Simulation summary

crystal & symmetry & case & theory & result \\
\hline
rhombohedral CaLi$_{4}$Sb$_{2}$ & No. 166 & - & TASK & calculated direct gap E$_{g}$,dir 2.692 eV \\
Fe4CoAl & P4/mmm & - & r2SCAN meta-GGA & unit-cell parameter a 2.945 Å; c-axis length 8.231 Å; mass density 7.195 g/cm3; average nearest-neighbor distance ⟨d$_{NN}$⟩ 2.486 Å; min. internuclear distance 2.478 Å \\
orthorhombic Zn$_{3}$PtCa(110) surface & No. 63 & film thickness 5.1 Å & GGA-PBEsol & specific surface energy 1.01 J/m² \\
Li14P2N6O3 & P-3 & neutral N vacancy, 25-atom cell & r²SCAN+rVV10 & calculated largest E$_{g}$ near the Fermi energy 1.849 eV; calculated E$_{gap}$ (HOMO-LUMO) 0.557 eV \\